Computed values

[PBEsol + Boltzmann transport with a constant relaxation time] SrCo2Al9 (space group P6/mmm, No. 191), r2SCAN lattice parameters and atomic positions (remark: the same calculation in r2SCAN missed its lab check on Hall coefficients for a constant mean free path): ordinary R_H (B ∥ a, B → 0, 295 K) = 12.6 ×10⁻¹⁰ m³/C, R_H (ordinary, B → 0, B ∥ c, T = 295 K, negative if electron-like) = 9.62 ×10⁻¹⁰ m³/C, ordinary R_H at 295 K (low-field limit, directional average, negative if electron-like) = 11.6 ×10⁻¹⁰ m³/C
[HSE06 on r²SCAN geometries] amorphous In-Ga-Zn-O (In:Ga:Zn = 2:1:2), In atom (bonded to 5 O; to 6 O without the defect; 2.35 Å from the defect) at an O vacancy holding one H (charge +1; as H on metal; the missing O was bonded to 2 In and 2 Zn; nearest metals In at 2.1 Å, In at 2.3 Å, Zn at 2.5 Å, Zn at 3.1 Å and In at 3.7 Å) (remark: such values missed their lab check, which had only other elements; a learned potential made the glass): ¹¹⁵In quadrupole coupling C_Q (eQV_zz/h) = -160 MHz